Computed values

DFT-r2SCAN predicts that the (001) facet of Sr5Ge3 (I4/mcm) (terminated by half a plane of Ge over 2 Sr) has a surface energy per unit area of 0.74 J/m2.
DFT-r2SCAN predicts that the (20-1) surface of BiScO3 (C2/c) (ending in half a plane of Sc over Bi) has a surface energy per unit area of 1.04 J/m2.
r²SCAN+U gives the (101) facet of BaV4O9 (P2/c) (terminated by half a plane of BaO5 over 2 O) a surface energy per unit area of 0.71 J/m2.
r²SCAN+rVV10 gives the (001) facet of C2H4O6P2Sn2 (P2_1/c) (terminated by Sn over O, HO, H, P, C, O and Sn) a surface energy per unit area of 0.86 J/m2.